| crystal | space group | case | theory | remark | near-Fermi-level density of states (DOS, window half-width ≈ 0.4 eV) [states/eV per atom] |
|---|---|---|---|---|---|
| tetragonal Ca4MgAg | P4/mmm | Li on the Ag site, substituted fraction x = 1/4 | r2SCAN+rVV10 | - | 0.863 |
| CaTaPd6 | P4/mmm | In substituting for Pd (next to 4 Ca and 8 Pd), 1 in 24 | OFR2 | doubtful | 0.195 |